Task: estimate the SevenNet-0 (machine-learned potential) result for MgScGaSe4 [P222, #16].
Answer: S-wave velocity of the polycrystalline material 1.745 km s⁻¹ and Θ_D (elastic) 191.9 K

Task: estimate the PBEsol result for Ni10InSn5 [Immm].
Answer: S-wave velocity of the polycrystalline material 2.120 km s⁻¹ and Θ_D (elastic) 296.3 K

Q: What does r2SCAN give for Ta4NbTe4 [I4/m, #87] (remark: doubtful: it relaxed to a cell whose proportions differ from the given one's by over 8%)?
A: The S-wave velocity of the polycrystalline material is 1.750 km s⁻¹ and the Θ_D (elastic) is 202.1 K.

Task: estimate the PET-OMat-S (machine-learned potential) result for Ba4SnPbBi5 [Pm, #6].
Answer: S-wave velocity of the polycrystalline material 1.316 km s⁻¹ and Θ_D (elastic) 128.6 K

Task: estimate the PET-OMAD-S (machine-learned potential) result for Pd6In3Sn5 [Cm, #8].
Answer: S-wave velocity of the polycrystalline material 1.611 km s⁻¹ and Θ_D (elastic) 197.8 K

Q: What does EAM (force field) give for Pt8CuAg [P4/m, #83]?
A: The S-wave velocity of the polycrystalline material is 1.886 km s⁻¹ and the Θ_D (elastic) is 259.4 K.

Q: What does PET-OMAD-S (machine-learned potential) give for Au4Cu2LiZn2 [C2/m, #12]?
A: The S-wave velocity of the polycrystalline material is 1.562 km s⁻¹ and the Θ_D (elastic) is 215.5 K.

Q: What does MACE-MPA-0 (machine-learned potential) give for LaYAl2O6 [Imm2, #44]?
A: The S-wave velocity of the polycrystalline material is 4.320 km s⁻¹ and the Θ_D (elastic) is 645.7 K.

Q: What does PET-OMat-S (machine-learned potential) give for CoRhNi6Cu6 [Pm, #6]?
A: The S-wave velocity of the polycrystalline material is 2.815 km s⁻¹ and the Θ_D (elastic) is 415.7 K.

Q: What does MACE-MPA-0 (machine-learned potential) give for Zr5Se3S [Cm, #8]?
A: The S-wave velocity of the polycrystalline material is 2.532 km s⁻¹ and the Θ_D (elastic) is 300.5 K.

Q: What does PET-MAD-S 1.6 (machine-learned potential) give for ordered Hf0.5Zr1.5Se3 [R3, #146]?
A: The S-wave velocity of the polycrystalline material is 2.575 km s⁻¹ and the Θ_D (elastic) is 295.6 K.

Task: estimate the PBEsol result for KCaBrI2 [P21/m].
Answer: S-wave velocity of the polycrystalline material 1.011 km s⁻¹ and Θ_D (elastic) 98.23 K

Q: What does SevenNet-l3i5 (machine-learned potential) give for NiPdIr4Si4 [C2/m]?
A: The S-wave velocity of the polycrystalline material is 1.794 km s⁻¹ and the Θ_D (elastic) is 248.4 K.

Task: estimate the PET-OMat-S (machine-learned potential) result for Ir4Pt4CuNi5 [P-1].
Answer: S-wave velocity of the polycrystalline material 2.436 km s⁻¹ and Θ_D (elastic) 341.3 K

Q: What does SevenNet-0 (machine-learned potential) give for CrZn7Ir [Imm2, #44]?
A: The S-wave velocity of the polycrystalline material is 0.877 km s⁻¹ and the Θ_D (elastic) is 122.6 K.

Q: What does SevenNet-l3i5 (machine-learned potential) give for K3NaAg2SbBi [Pm, #6]?
A: The S-wave velocity of the polycrystalline material is 1.272 km s⁻¹ and the Θ_D (elastic) is 130.0 K.

Task: estimate the SevenNet-0 (machine-learned potential) result for Zr4ZnCdO [P-1, #2] (remark: doubtful: it relaxed to a cell whose proportions differ from the given one's by over 8%).
Answer: S-wave velocity of the polycrystalline material 2.231 km s⁻¹ and Θ_D (elastic) 277.7 K

Q: What does SevenNet-l3i5 (machine-learned potential) give for Cs2PbSnGeTe4 [Cm, #8]?
A: The S-wave velocity of the polycrystalline material is 1.025 km s⁻¹ and the Θ_D (elastic) is 99.89 K.

Task: estimate the PET-MAD-S 1.6 (machine-learned potential) result for Rb2Na2Mg3CdBi4 [Fmm2].
Answer: S-wave velocity of the polycrystalline material 1.481 km s⁻¹ and Θ_D (elastic) 151.6 K

Q: What does PET-OMat-S (machine-learned potential) give for Pd3Pt3CoAl2 [Cm]?
A: The S-wave velocity of the polycrystalline material is 2.053 km s⁻¹ and the Θ_D (elastic) is 282.0 K.

Q: What does PET-MAD-S 1.6 (machine-learned potential) give for K4LiAg3Se4 [I-42m, #121]?
A: The S-wave velocity of the polycrystalline material is 1.829 km s⁻¹ and the Θ_D (elastic) is 205.0 K.

Q: What does PET-OMat-S (machine-learned potential) give for Ba3SrLa4N4Se4 [P1, #1]?
A: The S-wave velocity of the polycrystalline material is 1.893 km s⁻¹ and the Θ_D (elastic) is 202.3 K.

Task: estimate the r2SCAN result for HfTa2TiSi2 [Pmc21, #26].
Answer: S-wave velocity of the polycrystalline material 3.484 km s⁻¹ and Θ_D (elastic) 451.3 K

Task: estimate the PET-OMAD-S (machine-learned potential) result for BaSr3Ge2As4 [P21].
Answer: S-wave velocity of the polycrystalline material 2.191 km s⁻¹ and Θ_D (elastic) 238.7 K